r2SCAN+rVV10 predicts that a shorted metal-ferroelectric-metal structure of Pca2_1 Hf0.5Zr0.5O2(001) with Ta-terminated TaN(111) as top and bottom electrodes (8 cation planes thick, ordered alloy, rock-salt TaN strained to fit the film, abrupt single-domain model, polarization counted from cubic fluorite, with 1/2 O added for each outermost cation at its top interface, polarized away from the top interface, planes counted from the interface that the polarization points away from) (remark: not checked against measurements; an electrode reconstructed) has an out-of-plane polar offset Δz(cation–anion) at cation plane 7 of 0.34 Å.
r2SCAN+rVV10 predicts that a shorted capacitor of wurtzite Al0.67Sc0.33N (0001) on Al(111) and under Ru(0001) (8 cation planes thick, ordered alloy with zigzag chains of the rarer cation, fcc Al and hcp Ru strained to fit the film, abrupt single-domain model, polarized toward the top interface, planes counted from the interface that the polarization points away from) (remark: not checked against measurements; an electrode reconstructed) has an out-of-plane polar offset Δz(cation–anion) at cation plane 7 of 0.52 Å and an out-of-plane polar offset Δz(cation–anion) at cation plane 8 of 0.57 Å.
r2SCAN+rVV10 predicts that a capacitor at V = 0 (film: wurtzite ZnO (0001), both electrodes: TiC (111) with Ti termination) (8 cation planes thick, rock-salt TiC strained to fit the film, single domain, planes counted from the interface that the polarization points away from) (remark: not checked against measurements; the electrode is strained by up to 5.7%; an interface reacted) has an out-of-plane polar offset Δz(cation–anion) at cation plane 7 of 0.76 Å and an out-of-plane polar offset Δz(cation–anion) at cation plane 8 of -1.94 Å.
r2SCAN+rVV10 gives a shorted capacitor of tetragonal (P4mm) BaTiO3 (001) between Pt(001) electrodes (17 cation planes thick, ending in BaO, fcc Pt strained to fit the film, abrupt single-domain model, with Ca in place of all the outermost cations at its top interface, polarized away from the top interface, planes counted from the interface that the polarization points away from) (remark: not checked against measurements) an out-of-plane polar offset Δz(cation–anion) at cation plane 7 of 0.14 Å, an out-of-plane polar offset Δz(cation–anion) at cation plane 8 of 0.15 Å, an out-of-plane polar offset Δz(cation–anion) at cation plane 9 of 0.14 Å, an out-of-plane polar offset Δz(cation–anion) at cation plane 10 of 0.15 Å, an out-of-plane polar offset Δz(cation–anion) at cation plane 11 of 0.14 Å and an out-of-plane polar offset Δz(cation–anion) at cation plane 12 of 0.15 Å.
r2SCAN+rVV10 predicts that tetragonal (P4mm) PbTiO3(001) sandwiched between short-circuited Au(001) electrodes (17-cation-plane film, TiO2-ended, fcc Au epitaxially strained to the film, abrupt interfaces, one polar domain, plane numbering starting at the tail of the polarization) (remark: not checked against measurements; the electrode is strained by up to 5.7%) has an out-of-plane polar offset Δz(cation–anion) at cation plane 7 of 0.28 Å, an out-of-plane polar offset Δz(cation–anion) at cation plane 8 of 0.36 Å, an out-of-plane polar offset Δz(cation–anion) at cation plane 9 of 0.28 Å, an out-of-plane polar offset Δz(cation–anion) at cation plane 10 of 0.36 Å, an out-of-plane polar offset Δz(cation–anion) at cation plane 11 of 0.28 Å and an out-of-plane polar offset Δz(cation–anion) at cation plane 12 of 0.36 Å.
r2SCAN+rVV10 gives a short-circuited metal-insulator-metal stack (metal: Pt(111), insulator: wurtzite Al0.67Sc0.33N(0001)) (8 cation planes thick, ordered alloy with zigzag chains of the rarer cation, fcc Pt strained to fit the film, abrupt single-domain model, polarized from bottom to top, with one N vacancy in the layer of cation plane 5 from the bottom, one per 55 Å², neutral cell, planes counted from the interface that the polarization points away from) (remark: not checked against measurements) an out-of-plane polar offset Δz(cation–anion) at cation plane 7 of 0.56 Å and an out-of-plane polar offset Δz(cation–anion) at cation plane 8 of 0.61 Å.
r2SCAN+rVV10 predicts that a shorted capacitor of wurtzite ZnO (0001) between IrAl(110) electrodes (8 cation planes thick, CsCl-type IrAl strained to fit the film, abrupt single-domain model, planes counted from the interface that the polarization points away from) (remark: not checked against measurements; the electrode is strained by up to 6.5%; an electrode reconstructed) has an out-of-plane polar offset Δz(cation–anion) at cation plane 7 of 0.63 Å and an out-of-plane polar offset Δz(cation–anion) at cation plane 8 of 0.71 Å.
r2SCAN+rVV10 predicts that a capacitor stack at 0 V (film: wurtzite AlN (0001), both electrodes: Ru (0001)) (8 cation planes thick, hcp Ru strained to fit the film, abrupt single-domain model, with 1/3 H added for each outermost cation at its top interface, polarized toward the top interface, planes counted from the interface that the polarization points away from) (remark: not checked against measurements) has an out-of-plane polar offset Δz(cation–anion) at cation plane 7 of 0.59 Å and an out-of-plane polar offset Δz(cation–anion) at cation plane 8 of 0.63 Å.
r2SCAN+rVV10 gives a capacitor at V = 0 (film: wurtzite Al0.67Sc0.33N (0001), both electrodes: TiN (111) with Ti termination) (8 cation planes thick, ordered alloy with zigzag chains of the rarer cation, rock-salt TiN strained to fit the film, abrupt single-domain model, polarized from bottom to top, with one added N atom in the layer of cation plane 5 from the bottom, one per 55 Å², neutral cell, planes counted from the interface that the polarization points away from) (remark: not checked against measurements; the electrode is strained by up to 5.6%) an out-of-plane polar offset Δz(cation–anion) at cation plane 7 of 0.47 Å and an out-of-plane polar offset Δz(cation–anion) at cation plane 8 of 0.51 Å.
r2SCAN+rVV10 gives an MFM capacitor at V = 0 (film: Pca21 HfO2 (001), both electrodes: Mo (110)) (8 cation planes thick, bcc Mo strained to fit the film, abrupt single-domain model, polarization counted from cubic fluorite, with 1/2 O added and 1/2 H added for each outermost cation at its top interface, polarized away from the top interface, planes counted from the interface that the polarization points away from) (remark: not checked against measurements) an out-of-plane polar offset Δz(cation–anion) at cation plane 7 of 0.31 Å.
r2SCAN+rVV10 predicts that a capacitor at V = 0 (film: wurtzite ZnO (0001), both electrodes: HfN (111) with Hf termination) (8 cation planes thick, rock-salt HfN strained to fit the film, single domain, planes counted from the interface that the polarization points away from) (remark: not checked against measurements; an interface reacted) has an out-of-plane polar offset Δz(cation–anion) at cation plane 7 of 0.73 Å and an out-of-plane polar offset Δz(cation–anion) at cation plane 8 of -2.05 Å.